Calculated properties

DFT (r2SCAN) gives TiHfAsP (P-3m1) a PDOS(EF) of hafnium 5d orbitals per eV per atom of Hf of 0.42, a PDOS(EF) of titanium 3d orbitals per eV per atom of Ti of 0.62, a PDOS(EF) of arsenic 4s orbitals per eV per atom of As of 0.005, a PDOS(EF) of arsenic 4p orbitals per eV per atom of As of 0.048 and a PDOS(EF) of phosphorus 3p orbitals per eV per atom of P of 0.030.